DFT results

| formula | symmetry | method | remark | result |
|---|---|---|---|---|
| CrGa2Ir2NiTi2 | #115 | r²SCAN | doubtful | longitudinal speed of sound in a polycrystal 5.021 km/s; transverse speed of sound in a polycrystal 2.340 km/s; elastic Debye temperature 327.3 K |
| Ni3Se4Tl2 | #69 | optB88-vdW | - | volume 23.1 Å³/atom |